{"compound": "CeAc(BO₃)₂", "space_group": "C2/c", "method": "r²SCAN+U", "Ce-site μ_spin magnitude (incl. SOC) [μ_B]": 0.94, "total spin moment (SOC included) [μB per formula unit]": 0.99}
{"compound": "Hf₃RhC", "space_group": "Cmcm", "method": "DFT (r2SCAN)", "first-neighbor distance r(Hf–C) [Å]": 2.28, "first-neighbor distance r(Hf–Rh) [Å]": 2.73}
{"compound": "SrCa₂Au₂", "space_group": "P4/mbm", "method": "DFT (r2SCAN)", "product of resistivity and electron mean free path along the least favourable axis [×10⁻¹⁶ Ω m²]": 23.0}
{"compound": "Ba4InBi", "space_group": "C2/c", "method": "DFT (r2SCAN)", "magnetic polarization J [T]": 0.034, "Fermi-level spin polarization [%]": 39}
{"compound": "CaIr₂P", "space_group": "I4₁/amd", "method": "DFT (r2SCAN)", "wavelength at the reflectance minimum [nm]": 390, "reflectance at the dip [%]": 47}
{"compound": "Mg₅Sn₆", "space_group": "C2/m", "method": "DFT (r2SCAN)", "wavelength at the reflectance minimum [nm]": 520, "reflectance at the dip [%]": 63}
{"compound": "TlCeI4", "space_group": "C2/m", "method": "r²SCAN+rVV10 shifted to the HSE06 gap", "static index of refraction (electronic only)": 1.99, "ε∞": 3.96, "index of refraction at 589 nm": 2.05, "long-wavelength birefringence": 0.090, "refractive-index anisotropy at 589 nm": 0.104, "Abbe value": 23}
{"compound": "ScRuAl₂", "space_group": "P2₁/m", "method": "DFT (r2SCAN)", "imaginary part of the dielectric constant due to interband transitions at 0.5 eV": 38, "imaginary part of the dielectric constant due to interband transitions at 0.75 eV": 35, "imaginary part of the dielectric constant due to interband transitions at 1 eV": 33, "imaginary part of the dielectric constant due to interband transitions at 1.25 eV": 28, "imaginary part of the dielectric constant due to interband transitions at 1.5 eV": 25, "imaginary part of the dielectric constant due to interband transitions at 2 eV": 19}